| Compound | Symmetry | Method | States at the Fermi level per eV per atom of its element (Mn 3d) | States at the Fermi level per eV per atom of its element (Cr 3d) | States at the Fermi level per eV per atom of its element (Te 5s) | States at the Fermi level per eV per atom of its element (Te 5p) |
|---|---|---|---|---|---|---|
| trigonal Mn2CrTe6 | No. 162 | r2SCAN+rVV10 | 0.082 | 0.10 | 0.004 | 0.33 |